First-principles data

With LDA, we obtain for orthorhombic CuInSSe (I212121) (-4.5% biaxial strain in the (001) plane) a cell length a of 5.309 Å, a b lattice parameter of 5.324 Å, a unit cell dimension c of 11.90 Å, a ρ_calc of 5.714 g/cc, a mean nearest-neighbour (NN) spacing of 2.321 Å and a shortest Se–neighbor distance in the first coordination shell of 2.377 Å.

With PBE+D3(BJ), we obtain for hexagonal ordered InSe0.5S0.5 (P-6m2) (P-6m2 order with 33% unlike pairs) a cell length a of 3.956 Å, a unit cell dimension c of 16.48 Å, a ρ_calc of 5.067 g/cc and a mean nearest-neighbour (NN) spacing of 2.598 Å.

Calculations on orthorhombic Al2As2InP (Imm2) (-1.2% biaxial strain in the (010) plane) with PBE yield a cell length a of 4.059 Å, a b lattice parameter of 12.36 Å, a unit cell dimension c of 5.735 Å, a ρ_calc of 4.036 g/cc, a mean nearest-neighbour (NN) spacing of 2.435 Å and a shortest P–neighbor distance in the first coordination shell of 2.374 Å.

With PBE+D3(BJ), we obtain for orthorhombic AlB3N2P2 (Pmm2) a cell length a of 3.050 Å, a b lattice parameter of 6.224 Å, a unit cell dimension c of 5.336 Å, a ρ_calc of 2.449 g/cc and a mean nearest-neighbour (NN) spacing of 1.605 Å.

With PBEsol, we obtain for InAuSb2 (P-4m2) a cell length a of 4.539 Å, a unit cell dimension c of 6.114 Å, a ρ_calc of 7.321 g/cc and a mean nearest-neighbour (NN) spacing of 2.693 Å.

With r2SCAN, we obtain for triclinic Nb2O8TaW (P-1) (-3% uniaxial strain along [010]) a cell length a of 4.990 Å, a b lattice parameter of 5.485 Å, a unit cell dimension c of 5.696 Å, a ρ_calc of 8.241 g/cc, a mean nearest-neighbour (NN) spacing of 1.994 Å and a shortest O–neighbor distance in the first coordination shell of 1.960 Å.

Calculations on trigonal GaGe2SbTe5 (P3m1) with rev-vdW-DF2 yield a cell length a of 4.195 Å, a unit cell dimension c of 16.72 Å, a ρ_calc of 6.352 g/cc, a mean nearest-neighbour (NN) spacing of 2.927 Å, a shortest Ga–neighbor distance in the first coordination shell of 2.786 Å and a maximum distance from Ga to its first-shell neighbors of 3.091 Å.

Calculations on trigonal FeO8RbSe2 (P321) with PBE+U yield a cell length a of 5.308 Å and a unit cell dimension c of 8.616 Å.